First-principles data

compound & system & functional & remark & result \\
\hline
gaseous PdCl2(tmeda) & tmeda: tetramethylethylenediamine & PBE0-D3(BJ) & - & Pd-L bond length (L bound through Cl) 2.268 Å; Pd-L bond length (L bound through N) 2.107 Å; central Pd atomic charge from intrinsic atomic orbitals 0.60 e; net Bader charge on the Pd center 0.67 e \\
gaseous PdCl2 & - & PBE0-D3(BJ) & spin-orbit coupling is treated only roughly & Pd-L bond length (L bound through Cl) 2.206 Å; central Pd atomic charge from intrinsic atomic orbitals 0.82 e; net Bader charge on the Pd center 0.81 e \\